First-principles data

Calculations on amorphous Ge0.05Si0.14Se0.81 with r²SCAN+rVV10 (remark: a learned potential made the glass) yield an isochoric specific heat capacity from harmonic phonons at 100 K of 0.225 kJ/(kg K), an isochoric specific heat capacity from harmonic phonons at 150 K of 0.271 kJ/(kg K), an isochoric specific heat capacity from harmonic phonons at 200 K of 0.297 kJ/(kg K), an isochoric specific heat capacity from harmonic phonons at 250 K of 0.312 kJ/(kg K), an isochoric specific heat capacity from harmonic phonons at room temperature of 0.322 kJ/(kg K) and an isochoric specific heat capacity from harmonic phonons at 400 K of 0.333 kJ/(kg K). With r²SCAN+rVV10, we obtain for amorphous Si0.82Y0.18O1.91 (remark: a learned potential made the glass; this method failed its lab check; its conductivities tend to be low) an Allen–Feldman thermal conductivity κ_AF at T = 600 K of 0.967 W/m·K.